Calculated properties

* Ca5Sb4O15 (0001) in P-3c1, slab: large: the study of adsorption in HSE06+D4 (starting from r2SCAN's structures) adsorption energy of OH by HSE06+D4 1.99 eV
* yttrium oxytungstate (120) in P212121: the study of adsorption in HSE06+D4 (starting from r2SCAN's structures) adsorption energy of OH by HSE06+D4 0.75 eV
* La4Al2O9 (11-1) in P21/c, slab: large: the study of adsorption in HSE06+D4 (starting from r2SCAN's structures) adsorption energy of OH by HSE06+D4 -0.28 eV
* MnGa3O6 (001) in P-1, slab: large: the study of adsorption in HSE06+D4 (starting from r2SCAN's structures) adsorption energy of OH by HSE06+D4 1.32 eV
* K2TiSi3O9 in P63/m, (10-10) surface, slab: large: the study of adsorption in HSE06+D4 (starting from r2SCAN's structures) adsorption energy of OH by HSE06+D4 1.50 eV
* ramsdellite titanium dioxide (001) in Pnma: the study of adsorption in HSE06+D4 (starting from r2SCAN's structures) adsorption energy of OH by HSE06+D4 2.09 eV
* FeGa3O6 (100) in P-1, slab: large: the study of adsorption in HSE06+D4 (starting from r2SCAN's structures) adsorption energy of OH by HSE06+D4 2.25 eV
* LuCu3O6 (001) in C2/m, slab: large: the study of adsorption in HSE06+D4 (starting from r2SCAN's structures) adsorption energy of OH by HSE06+D4 1.43 eV